ScHfSb (P4/nmm) by r2SCAN meta-GGA => G-modulus 41 GPa, Young's modulus of elasticity 108 GPa
tetragonal Ti2Ge (No. 140) by r2SCAN meta-GGA => G-modulus 98 GPa, Young's modulus of elasticity 239 GPa
triclinic Ca7MgIr16O48 (No. 2) by r2SCAN meta-GGA => G-modulus 48 GPa, Young's modulus of elasticity 127 GPa
monoclinic Gd5Ru2O12 (No. 12) by r2SCAN meta-GGA => G-modulus 69 GPa, Young's modulus of elasticity 182 GPa
Dy3CuSnSe7 (P63) by r2SCAN+rVV10 => G-modulus 26 GPa, Young's modulus of elasticity 69 GPa
monoclinic Sr2Ti6O11N2 (No. 12) by r2SCAN meta-GGA => G-modulus 70 GPa, Young's modulus of elasticity 180 GPa
In(TeO3)F (P21/m) by r2SCAN meta-GGA => G-modulus 21 GPa, Young's modulus of elasticity 57 GPa
Ti3GaN (Cmcm) by r2SCAN meta-GGA => G-modulus 114 GPa, Young's modulus of elasticity 279 GPa